Simulation summary

## CoPd$_3$Ni$_4$ (I4/mmm, #139), (100) surface plane, 3.7 Å slab
SevenNet-l3i5 (machine-learned potential) results
surface energy: 1.5 J/m2

## Mg$_2$YAu$_2$ (I4/mmm, #139), (100) surface plane, 6.1 Å slab
WC results
work function: 3.2 eV

## CdI2-type TiTe$_2$, Sn replacing Te, substitution level 1/18
r2SCAN+D3(BJ) results
substitution energy: 1.9 eV

## TiRuAl5 (P4/mmm), Co substituting for Ru, 1 in 4
r2SCAN+SOC results
density of states within about 0.4 eV of the Fermi level: 0.395 states/eV per atom

## montebrasite (LiHAlPO5), neutral vacant Al site (Va_Al) (site 1 of 2), calculated in a cell of 36 atoms
PBEsol results
remark: doubtful: differences from other cells or methods may come from unequal k-meshes, smearings or other settings
largest spin moment on one atom: 0.269 μB

## PtAg$_2$Cu$_3$ (R3m, #160)
r2SCAN results
lattice constant a: 2.738 Å
lattice constant c: 39.35 Å
density: 11.72 g/cm³
mean distance to the nearest neighbour: 2.624 Å
shortest distance between two atoms: 2.489 Å

## Au5Ag (P-62m), (10-10) surface, 4.3 Å film
r2SCAN results
remark: doubtful
work function: 5.3 eV

## BiSbTe$_3$ (Pmn2$_1$, #31), freestanding sheet, layer count 1
HISS results
ionization energy: 5.5 eV

## Zn$_4$Cu$_3$Ag (R$\bar{3}$m, #166)
PBEsol results
bulk modulus: 127 GPa

## Ti$_2$NbPd$_8$ (C2/m, #12), (001) surface plane, 18.0 Å slab
HSE06 results
work function: 4.0 eV

## Na$_6$P$_2$SbSe$_7$ (Cm, #8), middle dopant–dopant configuration
r2SCAN results
net spin moment of the cell: 2 μB
largest spin moment on one atom: 0.296 μB
interaction energy of the pair (negative for attraction): -0.312 eV

## Ba$_2$Ir$_2$BGe$_2$ (C2/m, #12), (010) surface plane, 10.7 Å slab
r2SCAN+SOC results
remark: doubtful: it includes the strain energy of another functional's geometry
surface energy: 1.1 J/m2

## ZnIn$_2$SeS$_3$ (Cm, #8)
HSE06 results
volume: 25 Å³/atom

## GeGaSbSe (P3m1, #156)
optB86b-vdW results
remark: doubtful: it relaxed to a cell whose proportions differ from the given one's by over 8%; without LO-TO splitting
highest zone-center phonon frequency: 277 cm-1

## NdRh2B2C (I4/mmm)
PBEsol results
density of states within about 0.2 eV of the Fermi level: 1.417 states/eV per atom
spin polarisation near the Fermi level: 74.85 %
largest spin moment on one atom: 2.993 μB

## NbGe, thin (001)-oriented layer, roughly 10 Å in thickness, outermost Nb sites occupied by Mn
HSE12s results
remark: doubtful: the result may owe much to the strain of another method's geometry
work function: 4.2 eV